Simulation summary

[DFT-r2SCAN] CsCuGeTe3 in P4cc, (201) facet (remark: perhaps lowered by a distortion): surface energy = 0.18 J/m²
[DFT-r2SCAN] La5Si3O13 in P6_3/m, (11-20) facet: surface energy = 0.75 J/m²
[DFT-r2SCAN] CdBe5Se6 in P31m, (10-10) facet: surface energy = 0.40 J/m²
[DFT-r2SCAN] VO in Cmcm, (010) surface: surface energy = 1.71 J/m²
[DFT-r2SCAN] La3Ti4Si2N11 in P4bm, (110) facet: surface energy = 1.73 J/m²
[r2SCAN+rVV10] Cs6Ta5ReOCl2F32 in P1, (01-1) facet: surface energy = 0.21 J/m²
[DFT-r2SCAN] Cu6BeAl in Fm-3m, (100) facet: surface energy = 1.74 J/m²
[DFT-r2SCAN] Co6Ni9Ga in P-6m2, (20-21) facet: surface energy = 2.28 J/m²
[r2SCAN+rVV10] Sc2TcNi in Fm-3m, (310) facet, NSP calculation: surface energy = 2.08 J/m²
[r2SCAN+rVV10] Sn4Ge4SeS7 in P2_1, (102) facet: surface energy = 0.52 J/m²
[DFT-r2SCAN] TaMoAs2 in P-6m2, (20-21) facet: surface energy = 1.85 J/m²
[r2SCAN+rVV10] Ba8Au4AsP3 in Pm-3m, (111) facet (remark: may be polar): surface energy = 0.75 J/m²